F6TiTl3 [Fm-3m] was studied in PBE, where its total magnetic moment per atom equals 0.08 Bohr magnetons per atom.

Within r2SCAN, LaMnOSb [P4/nmm] (remark: not the ground state) is found to have a total magnetic moment per atom of 1.08 Bohr magnetons per atom.

CuF6FeK2 [P4/mmm] was studied in AM05, where its total magnetic moment per atom equals 0.45 Bohr magnetons per atom.

Within LDA, a 2D sheet of AlBr6Cr is found to have a total magnetic moment per atom of 0.38 Bohr magnetons per atom.

Within PBEsol, FeTaO4 [F222] (+0.8% uniaxial strain along [100]) is found to have a total magnetic moment per atom of 0.00 Bohr magnetons per atom.

Within PBE, ordered Ba0.5Sr0.5MnO3 [P-6m2] (spins ferromagnetic) is found to have a total magnetic moment per atom of 0.60 Bohr magnetons per atom.

Within r2SCAN, LiCrGe3O8 [Pc] is found to have a total magnetic moment per atom of 0.23 Bohr magnetons per atom.

Within PBE, NiAs-type CrSb [P6_3/mmc] is found to have a total magnetic moment per atom of 1.50 Bohr magnetons per atom.

Within rev-vdW-DF2, GeMn3O4 [Cm] is found to have a total magnetic moment per atom of 1.64 Bohr magnetons per atom.

α-FeSO4 [Cmcm] (-2.4% uniaxial strain along [100]) was studied in HSE03, where its total magnetic moment per atom equals 0.67 Bohr magnetons per atom.

Within PBEsol+U, Hf2O8VZr [Cmmm] (-2.4% biaxial strain in the (001) plane) is found to have a total magnetic moment per atom of 0.08 Bohr magnetons per atom.

ReS4W [P-6m2] was studied in rev-vdW-DF2, where its total magnetic moment per atom equals 0.08 Bohr magnetons per atom.

Within PBEsol, B4MnNb [Pmmm] (-3% uniaxial strain along [010]) is found to have a total magnetic moment per atom of 0.00 Bohr magnetons per atom.

ReS3SeSn [P3m1] was studied in vdW-DF, where its total magnetic moment per atom equals 0.15 Bohr magnetons per atom.

InO2Se2V [P-6m2] was studied in PBE+D3(BJ), where its total magnetic moment per atom equals 0.08 Bohr magnetons per atom.

Within PBE, Fe2NiSi4Zr2 [Cmce] is found to have a total magnetic moment per atom of 0.15 Bohr magnetons per atom.